Compound	Case	Functional	Remark	BE(Ru 3d5/2) relative to the Fermi edge with single-line experimental calibration [eV]	XPS chemical shift of Ru 3d5/2 from the substrate component [eV]
Ru(0001), with a quarter layer of O in hcp hollows (2×2)	surface Ru atom (bonded to H and 9 Ru; 1.2 Å below the adsorbate-free surface's top heavy atom; one of 2 alike) beside intact adsorbed HfCp(NMe2)3, coverage 0.99 per nm²	PBEsol ΔSCF on r2SCAN+rVV10 geometries	its lab check passed, but had no case like this	279.61	-0.38